| Crystal | Symmetry | System | Theory | Remark | Result | expt. |
|---|---|---|---|---|---|---|
| C15 ZrZn2 | - | - | RPBE | - | Poisson's ratio (Hill average) 0.252; longitudinal speed of sound in a polycrystal 5.103 km/s; transverse speed of sound in a polycrystal 2.939 km/s; elastic Debye temperature 375.9 K | Debye temperature = 327 K (cubic Laves phase, MgCu2 type, polycrystal, calorimetric, at 0 K, zero field) |
| Cs3Rb2Br2I3 | I4/mmm | - | PET-OMAD-S (machine-learned potential) | - | formation energy -1.72 eV per atom | - |
| LiBiO3 | R-3c | - | DFT-LDA | doubtful | hole mass (harmonic mean over directions) 3.011 m_e | - |
| Si3C2Ge | Cm | +1.5% biaxial strain in the (001) plane | r²SCAN | - | volume 13.5 Å³ per atom | - |
| TiAlSb2 | P-4m2 | - | BLYP | doubtful: it includes the strain energy of another functional's geometry | formation energy -0.13 eV per atom | - |
| InAlO3 | R3m | - | PBE+D3(BJ) | - | calculated smallest direct gap 2.390 eV | - |
| LaYV2O6 | P4/mmm | - | PET-OMat-S (machine-learned potential) | - | volume 12.1 Å³ per atom | - |
| YScIn2N4 | I4/mmm | +1.5% shear strain between [001] and [100] | GGA-PBE | - | mean distance to the nearest neighbour 2.326 Å; shortest distance from Sc to its first shell of neighbours 2.268 Å; longest distance from Sc to its first shell of neighbours 2.364 Å | - |
| TaW3Si8 | Pmmm | +2% biaxial strain in the (001) plane | GGA-PBE | - | lattice constant a 3.305 Å; lattice constant b 6.619 Å; lattice constant c 7.896 Å; density 9.203 g/cm³; mean distance to the nearest neighbour 2.622 Å; shortest distance from W to its first shell of neighbours 2.632 Å | - |
| TiTaSi2 | Pmm2 | - | r²SCAN | - | density of states within about 0.2 eV of the Fermi level 0.492 states/eV per atom; mean Fermi velocity 5.420 10⁵ m/s | - |
| Ta2Mo2Se7Te | Pm | - | PBE+D3(BJ) | - | formation energy -0.66 eV per atom | - |
| 2H-aluminum monophosphide | - | +2% uniaxial strain along [1-100] | BLYP | - | lowest optical phonon at the zone centre (negative if imaginary) 112.7 cm⁻¹ | - |
| Sr2MnBiO6 | Fm-3m | - | r²SCAN | - | magnetic moment 0.00 μB per atom | - |
| GaAlAsSb | R3m | - | PET-OMAD-S (machine-learned potential) | without LO-TO splitting | highest zone-center phonon 350 cm⁻¹ | - |
| Al4Se3S | P3m1 | +1.5% biaxial strain in the (0001) plane | PBE+D3(BJ) | - | lattice constant a 3.739 Å; lattice constant c 15.98 Å; density 3.234 g/cm³; mean distance to the nearest neighbour 2.433 Å; shortest distance from Al to its first shell of neighbours 2.369 Å; longest distance from Al to its first shell of neighbours 2.564 Å | - |
| CaOsS3 | Pm-3m | - | MACE-MPA-0 (machine-learned potential) | - | volume 20.9 Å³ per atom | - |
| Cd2MgN2 | I4/mmm | - | MACE-MPA-0 (machine-learned potential) | - | formation energy 0.34 eV per atom | - |
| Na3Y3Se5S | Cm | at 1 GPa | r²SCAN | - | lowest optical phonon at the zone centre (negative if imaginary) 86.78 cm⁻¹; mean electronic relative permittivity 5.327; long-wavelength refractive index (mean over directions) 2.308 | - |
| diantimony tritelluride | - | two-dimensional structure, -3% biaxial strain in its plane | r²SCAN | - | ionization energy 4.61 eV | - |
| boron nitride | - | two-dimensional structure, -2.4% uniaxial strain along a shortest lattice vector | Tersoff (force field) | - | lowest optical phonon at the zone centre (negative if imaginary) 874.3 cm⁻¹ | - |
| siderite (FeCO3) | R-3c | spins alternating (0001) planes | HSE03 | - | calculated band gap 0.00 eV | - |
| NaLiBa2P2 | P-62m | - | PBE+D3(BJ) | - | hole mass (harmonic mean over directions) 0.303 m_e | - |
| MoSi3C4 | P3m1 | +1.5% shear strain between [11-20] and [1-100] | GGA-PBEsol | - | mean distance to the nearest neighbour 1.897 Å; shortest distance from Si to its first shell of neighbours 1.878 Å; longest distance from Si to its first shell of neighbours 1.919 Å | - |
| NbW2MoSi8 | Cmmm | - | GGA-PBE | doubtful: the average over energy may be far from the value at the Fermi level itself, and can even change the other way | density of states within about 0.4 eV of the Fermi level 0.232 states/eV per atom | - |
| RbAgIn2Br8 | P-1 | at 4 GPa | GGA-PBEsol | - | electron effective mass 0.34 electron masses | - |
| rock-salt SnAs | Fm-3m | - | GGA-PBE | - | formation energy -0.06 eV per atom | - |
| α-calcium pentafluoroaluminate | - | +1.5% shear strain between [001] and [010] | PBE0@PBE | - | calculated band gap 10.17 eV | - |
| HfNbO4 | P-4m2 | -1% biaxial strain in the (001) plane | GGA-PBE | - | volume 10.8 Å³ per atom | - |
| NaRb3H4 | Fmm2 | - | HSE06@PBE | - | calculated band gap 3.63 eV | - |
| Mg3Al2N4 | C2/c | -0.75% biaxial strain in the (010) plane | GGA-PBEsol | - | static dielectric constant 14.8 | - |
| Zn4GeSiO8 | I-4 | +3% uniaxial strain along [100] | GGA-PBE | - | calculated smallest direct gap 2.469 eV | - |
| ScPb2TaO6 | Amm2 | +3.6% biaxial strain in the (010) plane | GGA-PBE | - | calculated band gap 2.91 eV | - |